Simulation summary

[r2SCAN meta-GGA] Re5Er12C15 (P-62m): net non-4f spin moment including spin–orbit interaction = 0.60 μB per formula unit
[r2SCAN meta-GGA] Na4HoNp3N8 (C2/m): net non-4f spin moment including spin–orbit interaction = 1.80 μB per formula unit